DFT results

a T-phase (P4mm) BaTiO3 (001) layer between two grounded Ir (001) contacts (17 cation planes thick, ending in TiO2, fcc Ir strained to fit the film, abrupt single-domain model, at the interface that the polarization points toward) was studied in r2SCAN+rVV10 (remark: not checked against measurements), where its N_contacts/A for O(film)–Ir(electrode) equals 12.7 per nm², its shortest O(film)–Ir(electrode) distance equals 2.05 Å, its avg. contact length, film O to electrode Ir equals 2.05 Å, its N_contacts/A for Ti(film)–Ir(electrode) equals 25.4 per nm², its shortest Ti(film)–Ir(electrode) distance equals 2.78 Å and its avg. contact length, film Ti to electrode Ir equals 2.78 Å.